Computed values

r2SCAN meta-GGA run on amorphous In-Ga-Zn oxide (In:Ga:Zn = 3:2:1), Ga atom (bonded to 4 O; to 5 O without the defect; 3.62 Å from the defect) at interstitial H (charge -1; as H on metal; nearest metals Ga at 1.7 Å, Zn at 1.7 Å, Ga at 2.4 Å, In at 2.9 Å and In at 2.9 Å) (remark: such values missed their lab check; a learned potential made the glass; usually not the lowest form at this charge) finished: quadrupole coupling C_Q of ⁷¹Ga = 12.4 MHz, field-gradient asymmetry η = 0.43